## K6Na6BiSb3 (Cm)
SG4 results
remark: doubtful: it includes the strain energy of another functional's geometry
energy of mixing from K3Na3Bi2 and K3Na3Sb2 in the P3m1 structure: -0.167 meV/atom

## Bi3Na6K6Sb (#8)
DFT (r2SCAN) results
remark: doubtful: it includes the strain energy of another functional's geometry
energy of mixing from K3Na3Bi2 and K3Na3Sb2 in the P3m1 structure: 1.388 meV/atom